1. Pt2AgZn2, (100)-oriented film, about 7 Å thick, orientation given in the ordered crystal's axes, with rhodium in place of the outermost platinum: GGA-PBEsol DOS near EF (about ±0.2 eV) 0.804 states/eV per atom
2. SrRh6Ge3Si [P-6m2, #187]: r²SCAN+D3(BJ)-ATM DOS near EF (about ±0.4 eV) 0.379 states/eV per atom
3. CdZn4S2Se3(11-20) surface [R3m, #160], 7.9 Å thick film: r²SCAN theoretical direct gap Eg,dir 2.386 eV
4. Ni3Sb(111) surface [Pm-3m, #221], 8.5 Å thick film: TM (remark: doubtful: it includes the strain energy of another functional's geometry) surface energy per unit area 1.66 J/m^2
5. K2NiPbN6O12 [Fm-3, #202], neutral missing K atom, periodic cell with 44 atoms: GGA-PBEsol net spin magnetization integrated over the cell 3 μB, largest local spin magnetic moment μ_spin 1.037 μB
6. Mo4ReS9Te [Cm, #8], ultrathin sheet, 1 ML: rVV10 energy of cleavage 0.44 J/m^2
7. CuAl4 [R-3m], (10-11) surface, 9.7 Å film: r²SCAN average distance from each atom to its closest neighbor 2.604 Å, slab thickness between the outermost nuclei 8.497 Å, shortest nearest-neighbor distance 2.509 Å
8. Zr2CoNi(010) surface [P21/m, #11], 8.0 Å thick film: GGA-PBEsol work function Φ 4.06 eV
9. Cu2ZnGeTe4 [I-4, #82], Na incorporated on the Ge sublattice, on 1 of 4 sublattice sites: r²SCAN a-axis length 6.028 Å, lattice parameter c 12.15 Å, mean distance between the dopant and its 4 nearest neighbours 2.909 Å, lattice volume change on a per-atom basis 1.424 %
10. PdAuIn(11-20) surface [R-3m, #166], 4.4 Å thick film: r²SCAN+SOC theoretical electronic band gap 0.00 eV
11. BaIr4Ge6 [I-42m], (001) surface, 4.5 Å film: GGA-PBEsol DOS near EF (about ±0.2 eV) 0.566 states/eV per atom
12. alpha-GeSe [Pnma], Pt substituting for Ge, 25% Pt: rev-vdW-DF2 theoretical ε(lowest unoccupied) − ε(highest occupied) 0.000 eV
13. YRh2As2 [P4/nmm], (100) surface, 6.2 Å film: HSE work function Φ 4.28 eV
14. Ag3Cu3P2S8 [P1], Co substituting for Cu (site 2 of 3), 1 in 6: r²SCAN+rVV10 net spin magnetization integrated over the cell 2 μB, largest local spin magnetic moment μ_spin 1.809 μB
15. Pd2Al(001) surface [Pnma, #62], 15.6 Å thick film: HSE03 theoretical electronic band gap 0.00 eV
16. Na2Te3Mo3O16 [C2, #5], neutral missing O atom (site 6 of 8), periodic cell with 24 atoms: r²SCAN average nearest-neighbor outward relaxation at the defect site 0.318 Å, maximum change in position of a host atom 1.046 Å
17. Fe2Co(11-20) surface [P-6m2, #187], 7.3 Å thick film: HSE (remark: doubtful: the cells may differ in a second way, such as a distortion that only some of them made, so their differences needn't come from the stated change) DOS near EF (about ±0.2 eV) 0.342 states/eV per atom, electron spin polarization in an energy window around EF -14.29 %, largest local spin magnetic moment μ_spin 3.257 μB
18. MnIr3(111) surface [Pm-3m, #221], 8.7 Å thick film: GGA-PBEsol DOS near EF (about ±0.2 eV) 1.141 states/eV per atom, electron spin polarization in an energy window around EF 13.39 %, largest local spin magnetic moment μ_spin 3.141 μB
19. Ta2Mo2Se5Te3 [P3m1], I substituting for Te (site 1 of 3), 1 in 9: rVV10 (remark: doubtful) net spin magnetization integrated over the cell 0.000 μB
20. La2NiAg [P21/m, #11], neutral interstitial La, pure-element reservoirs, 32-atom supercell: r²SCAN defect formation enthalpy ΔHf 1.36 eV
21. Sr2Au3ZnGa4 [P-4m2, #115], neutral missing Sr atom, pure-element reservoirs, 40-atom supercell: HSE (remark: doubtful: it includes the strain energy of another functional's geometry) defect formation enthalpy ΔHf 3.37 eV
22. Pt5GaBi [P4/mmm, #123]: r²SCAN DOS near EF (about ±0.4 eV) 0.390 states/eV per atom
23. Nb6WAl [Pm-3, #200], Ga incorporated on the Al sublattice, on 1 of 4 sublattice sites: GGA-PBEsol substitution energy E_sub -0.16 eV
24. ScSbTe3 [Pnma, #62], Y incorporated on the Sc sublattice, 12.5% Y-doped: DD-RSH-CAM (remark: doubtful: differences from other cells or methods may come from unequal k-meshes, smearings or other settings) theoretical largest Eg near the Fermi energy 1.189 eV, theoretical ε(lowest unoccupied) − ε(highest occupied) 1.189 eV